When the dissociation step *Al(CH3)3Br → *Al(CH3)2Br + *CH3 on the (110) facet of Mo is calculated with harmonic transition-state theory on rev-vdW-DF2 (remark: this method missed its lab check on barriers; an adsorbate has partly split; a pose with a barely broken bond is lower; the path may rise further; only an estimate, as no saddle converged; a reactant or product has no intact minimum; further bonds break past the saddle), the log₁₀ of the forward rate constant k_f (s⁻¹) at 200 °C is 10.3, the log₁₀ of the forward rate constant k_f (s⁻¹) at 300 °C is 10.5 and the log₁₀ of the forward rate constant k_f (s⁻¹) at 400 °C is 10.7.
When a pair of neutral Li and Ca atoms in vacuum (CM-frame energies, classical scattering off the repulsive wall of the lowest electronic state found) is calculated with scalar-relativistic PBE0 (remark: not checked against measurements), the transport cross section at 100 eV is 1.73 Å², the transport cross section at 300 eV is 0.764 Å², the transport cross section at 1000 eV is 0.288 Å² and the transport cross section at 3000 eV is 0.0961 Å².
When V on Ge's site in diamond-cubic Ge (Fd-3m) (charge -1, 2 unpaired electrons, no free-carrier scattering, 1e20 defects/cm³) is calculated with r2SCAN + T-matrix and Boltzmann transport (remark: this method missed its lab check on dopants that give free carriers; leaves out scattering by the defect's spin or reorientation), the LTC at 300 K with the defect modelled solely by its mass difference ΔM is 58.6 W/m·K and the LTC at 300 K with the defect modelled solely by changes in interatomic force constants is 38.9 W/m·K.
When an O atom (bonded to 3 Ga at 1.82 to 2.00 Å) in amorphous Ga2O3 (defect-free, quenched sample 3) is calculated with HSE06 on r2SCAN geometries (remark: such values missed their lab check; a learned potential made the glass), the ¹⁷O quadrupolar coupling constant C_Q is 6.11 MHz.
When CaGaN (P4/nmm, no. 129) (at the r2SCAN equilibrium geometry) is calculated with HSE06 hybrid DFT, the average carrier speed at the Fermi level is 10.6 ×10⁵ m/s.
When an oxygen–aluminum divacancy (VO–VAl) in theta-aluminum(III) oxide (charge -2, spin 1/2, on the Al site with 4 O at a mean 1.77 Å and the O site with 3 Al at a mean 1.83 Å, about Cs symmetry, nucleus: O with 3 Al at 1.77 to 1.89 Å, 1.86 Å from the atom with the most spin, mean of 2 alike) is calculated with r2SCAN on HSE06 geometries, the C_Q(¹⁷O) is 3.18 MHz and the atomic spin population (Voronoi partitioning) is 0.018 electrons.
When the aqueous oxidation of the Ge-Ge bond of GeH2(GeH3)-GeH3 (a cluster model of germanium) by H2O2 with H3O⁺ (concerted oxidation pathway, 3 extra explicit waters, 1 mol L⁻¹ pre-associated etchant) is calculated with r2SCAN-D4/SMD//B3LYP-D4 (remark: this method missed its lab check; ωB97M-V's barriers for Ge and SiGe are far above those from measured etch rates), the maximum Gibbs energy rise from the reactants or any minimum to a later transition state at 25 °C is 91.7 kJ/mol and the base-10 logarithm of the per-bond Eyring rate in s⁻¹ at 25 °C and a pre-associated etchant concentration of 1 mol L⁻¹ is -3.3.
We ran ωB97M-V//ωB97X-D3(BJ) on the gas-phase ion-pair formation e⁻ + Hf(OMe)4(NHMe2) → Hf(OMe)4⁻ + HNMe2⁺ + e⁻ (remark: not checked against measurements) and found that its thermochemical reaction threshold ΔE(0 K) is 9.75 eV.
When H2S on clean In0.5Ga0.5As(110) (molecular adsorption, coverage 0.69 nm⁻²) is calculated with RPA+rSE@PBEsol//r2SCAN+rVV10 (remark: this method missed its lab check; the alloy is an ordered stand-in), the E_slab+ads − E_slab − E_ads,free is -0.72 eV.
We ran RPBE on r2SCAN geometries on Ge_Au at the (111) CTB in gold (Au) (Fm-3m, no. 225) (remark: not checked against measurements) and found that its E_seg at the site nearest the fault plane, negative for binding is -0.021 eV.
We ran rev-vdW-DF2 on Al(acac) adsorbed on Al/Rh-terminated RhAl(110) (acac: acetylacetonate) and found that its nearest-neighbour Al_ads–Rh_surf distance is 2.44 Å, its nearest-neighbor distance from adsorbate Al to surface Al is 2.91 Å, its d_max(C-C) within the adsorbate is 1.49 Å, its maximum Al-O bond length within the adsorbate is 1.84 Å and its d(C–O) in the adsorbate is 1.30 Å.
When HI adsorbed on Si-terminated TiSi(210) (axes b < c < a) is calculated with rev-vdW-DF2, the ΔZPE of adsorption is 0.04 eV, the q_Bader(ads) is -0.04 e, the change in work function due to adsorption of one adsorbate per 0.97 nm² is -0.41 eV and the wavenumber of the stiffest harmonic adsorbate mode is 1958 cm⁻¹.